LDA run on anatase-phase TiO2 in which 1 Y and 1 Sb replace Ti atoms in a cell of 16 formula units, lowest arrangement found, stress-free, space group C2, the ideal anatase cell's axes a ≤ b, single domain at 0 K and fixed strain (remark: the same calculation in r2SCAN+rVV10 missed its lab check; the cell is polar, so this may be a frozen ferroelectric's response) finished: secant permittivity along b between ±1 MV/cm = 69.4, electric-field-induced polarisation at 1 MV/cm along the stiffer of +b and −b = 4.76 μC/cm², ESD at 1 MV/cm along b (stiffer bias polarity) = 2.25 J/cm³, b-axis polarization induced by a 1 MV/cm field of the softer polarity = 7.36 μC/cm², stored energy density at 1 MV/cm along the b axis for the softer field polarity = 2.63 J/cm³